HfSi2C3 in P3m1 was studied in PET-OMAD-S (machine-learned potential), where its formation energy from the elements equals -0.1 eV atom⁻¹.

cubic RhNi3Si8 in Pm-3m was studied in DFT-PBEsol, where its formation energy from the elements equals -0.5 eV atom⁻¹.